Computed values

At the r²SCAN level, the Sb 3d core level of Mg3Ge6Sb8 [P4332] (reference: antimony, in space group 166) shows an electron binding energy with the valence band edge Ev taken as zero of 527.31 eV, a core-level shift of -0.89 eV, a ΔBE (initial-state contribution) of -1.30 eV and a screening contribution to the core-level shift of 0.41 eV.
According to HSE06, the F(1s) photoemission peak of BiCa2F [P2_1/c] has an electron binding energy with the valence band edge Ev taken as zero of 684.90 eV.
At the HSE06 level, the Sr 3d5/2 core level of alpha'-Sr2SiO4 [Pnma] shows an electron binding energy with the valence band edge Ev taken as zero of 129.72 eV.
At the HSE06 level, the S(2p3/2) photoemission peak of MnPS3 [C2/m] shows an electron binding energy with the valence band edge Ev taken as zero of 160.84 eV.
At the HSE06 level, the Hf(4f7/2) photoemission peak of Hf3GeO8 [I-42m] shows an electron binding energy with the valence band edge Ev taken as zero of 13.69 eV.
At the HSE06 level, the O 1s core level of Dy2O3 [P-3m1] shows an electron binding energy with the valence band edge Ev taken as zero of 526.26 eV.
At the r²SCAN level, the O(1s) photoemission peak of fluorite HfO2 (reference: IrO2, in space group 136) shows an electron binding energy with the valence band edge Ev taken as zero of 528.32 eV, a core-level shift of -1.68 eV, a ΔBE (initial-state contribution) of -3.30 eV and a screening contribution to the core-level shift of 1.63 eV.
At the r²SCAN level, the Cu(2p) photoemission peak of CdCu2GeSe2S2 [C2] (reference: copper, in space group 225) shows an electron binding energy with the valence band edge Ev taken as zero of 932.29 eV, a core-level shift of -0.41 eV, a ΔBE (initial-state contribution) of -1.34 eV and a screening contribution to the core-level shift of 0.93 eV.
According to r²SCAN, the Y(3d) photoemission peak of VY2O5 [C2/c] (reference: yttrium, in space group 194) has an electron binding energy with the valence band edge Ev taken as zero of 157.59 eV, a core-level shift of 1.79 eV, a ΔBE (initial-state contribution) of -0.41 eV and a screening contribution to the core-level shift of 2.20 eV.
At the HSE06 level, the O(1s) photoemission peak of AlSc3O6 [R-3] shows an electron binding energy with the valence band edge Ev taken as zero of 526.27 eV.
At the HSE06 level, the Mg 2p3/2 core level of chalcopyrite MgSiAs2 [I-42d] shows an electron binding energy with the valence band edge Ev taken as zero of 49.27 eV.
At the HSE06 level, the Cu(2p3/2) photoemission peak of C8H8CuN6O4 [P2_1/c] shows an electron binding energy with the valence band edge Ev taken as zero of 930.12 eV.
At the HSE06 level, the B(1s) photoemission peak of wurtzite BP [P6_3mc] shows an electron binding energy with the valence band edge Ev taken as zero of 187.80 eV.
According to HSE06, the In(3d5/2) photoemission peak of In4ZnP4S [R3m] has an electron binding energy with the valence band edge Ev taken as zero of 441.26 eV.
According to HSE06, the O(1s) photoemission peak of Hf3SiO8 [I-42m] has an electron binding energy with the valence band edge Ev taken as zero of 526.92 eV.
According to r²SCAN, the Zr(3d) photoemission peak of ZrSnP2O8 [C2/m] (reference: zirconium, in space group 194) has an electron binding energy with the valence band edge Ev taken as zero of 180.97 eV, a core-level shift of 2.17 eV, a ΔBE (initial-state contribution) of -0.20 eV and a screening contribution to the core-level shift of 2.37 eV.
According to r²SCAN, the N(1s) photoemission peak of rock-salt ScN [Fm-3m] (reference: TiN, in space group 225) has an electron binding energy with the valence band edge Ev taken as zero of 395.03 eV, a core-level shift of -2.14 eV, a ΔBE (initial-state contribution) of -2.54 eV and a screening contribution to the core-level shift of 0.40 eV.
According to r²SCAN, the Zn(2p) photoemission peak of wurtzite-stannite SnZnCu2S4 (reference: zinc, in space group 194) has an electron binding energy with the valence band edge Ev taken as zero of 1022.01 eV, a core-level shift of 0.21 eV, a ΔBE (initial-state contribution) of -0.76 eV and a screening contribution to the core-level shift of 0.97 eV.
At the r²SCAN level, the Mo(3d) photoemission peak of MoY6O12 [R-3] (reference: molybdenum, in space group 229) shows an electron binding energy with the valence band edge Ev taken as zero of 230.72 eV, a core-level shift of 2.82 eV, a ΔBE (initial-state contribution) of 1.45 eV and a screening contribution to the core-level shift of 1.37 eV.
According to HSE06, the S 2p3/2 core level of 2H-SnS2 [P-3m1] has an electron binding energy with the valence band edge Ev taken as zero of 159.71 eV.
According to r²SCAN, the P(2p) photoemission peak of Fe2P2O7 [P-1] (reference: CoP, in space group 62) has an electron binding energy with the valence band edge Ev taken as zero of 134.34 eV, a core-level shift of 4.84 eV, a ΔBE (initial-state contribution) of 2.30 eV and a screening contribution to the core-level shift of 2.55 eV.
At the HSE06 level, the O(1s) photoemission peak of IrZnSr3O6 [C2/c] shows an electron binding energy with the valence band edge Ev taken as zero of 527.86 eV.
At the r²SCAN level, the Sr(3d) photoemission peak of CaFe2O4-type Y2SrO4 (reference: strontium, in space group 225) shows an electron binding energy with the valence band edge Ev taken as zero of 131.31 eV, a core-level shift of -2.89 eV, a ΔBE (initial-state contribution) of -4.49 eV and a screening contribution to the core-level shift of 1.60 eV.
At the HSE06 level, the Si(2p3/2) photoemission peak of fresnoite (TiBa2Si2O8) shows an electron binding energy with the valence band edge Ev taken as zero of 98.07 eV.